First-principles data

lanthanum titanium aluminum germanide (LaTiAlGe2) in I-4m2, neutral titanium monovacancy, 25-atom supercell, referenced to the pure elements; HSE06 (remark: doubtful: it includes the strain energy of another functional's geometry); formation energy E_f 1.3 eV